Calculated properties

PBEsol predicts that ThIrAu (space group I4/mmm) has a line resistivity at 8 nm linewidth and 300 K (square cross-section) of 21.3 μΩ cm.
r2SCAN+rVV10 predicts that Tc4C (space group #164) has a total magnetic moment per atom of 0.00 μB per atom.